Calculated properties

According to RPBE//rev-vdW-DF2, CHNH2(ads) → CHNH(ads) + H(ads) on Al/Cu-terminated η2-CuAl(001) in the b < c < a axis setting has an activation energy (Ea) relative to the adsorbed reactant state of 1.00 eV.

According to RPBE//rev-vdW-DF2, the surface reaction Al(CH3)Cl* → Al(CH3)* + Cl* over θ-CuAl2(101) (Al/Cu termination) has an activation energy (Ea) relative to the adsorbed reactant state of 0.28 eV.

According to rev-vdW-DF2, Al(CH3CH(CH2)CH3)Cl2* → Al(CH3CH(CH2)CH3)Cl* + Cl* on the Al-terminated Ni2Al3(10-11) surface (remark: this method missed its lab check) has an activation energy (Ea) relative to the adsorbed reactant state of 0.39 eV and a saddle-point energy with respect to the gaseous reactant of -2.11 eV.

According to r²SCAN+rVV10//rev-vdW-DF2, the reaction Al(N(CH3)2)3* → Al(N(CH3)2)2* + N(CH3)2* on Al/Ni-terminated NiAl(110) precovered with 3.0 (EtCp) per nm² (lateral cell area: 1.64 nm²) (remark: the same calculation in rev-vdW-DF2 missed its lab check on clean surfaces' barriers; it may split as it lands; the layer rearranges into a higher form than its reference, and a lower one may exist) has an activation energy (Ea) relative to the adsorbed reactant state of 1.91 eV.

At the optB88-vdW//rev-vdW-DF2 level, the reaction Sc(N(CH3)2)3* → Sc(CH3NCH2)(N(CH3)2)2* + H* on Al/Sc-terminated Al3Sc(111) precovered with 6.9 CH3 per nm² (lateral cell area: 2.03 nm²) (remark: the same calculation in rev-vdW-DF2 missed its lab check on clean surfaces' barriers) shows an activation energy (Ea) relative to the adsorbed reactant state of 1.32 eV and a saddle-point energy with respect to the gaseous reactant of -0.17 eV.

According to rev-vdW-DF2, the elementary reaction Si3H8* → SiH3SiHSiH3* + H* on the Si-terminated (111) surface of C54-phase TiSi2 at a preadsorbed Br coverage of 8.8 nm⁻² (lateral cell area: 1.36 nm²) (remark: this method missed its lab check on clean surfaces' barriers; the surface itself rearranges; the layer rearranges into a lower form than its reference; it may split as it lands; the layer has a lower arrangement that the search missed; counts from the reactant's rearranged layer; the top may be too high, as its layer is in a higher form than the reactant's; the search may have missed a lower arrangement of the layer; may include a further rebuilding of the surface; the layer is metastable) has an activation energy (Ea) relative to the adsorbed reactant state of 1.98 eV.

According to r²SCAN+rVV10//rev-vdW-DF2, the reaction Al(CH3O)(CH3)* → Al(CH3)* + CH3O* on Al-terminated D023-ZrAl3(110) (remark: the same calculation in rev-vdW-DF2 missed its lab check) has an activation energy (Ea) relative to the adsorbed reactant state of 0.61 eV.

At the rev-vdW-DF2 level, the reaction RuO(EtCp)* → RuO* + (EtCp)* on Ru(10-11) (remark: this method missed its lab check; DFT didn't follow the whole path) shows an activation energy (Ea) relative to the adsorbed reactant state of 1.21 eV.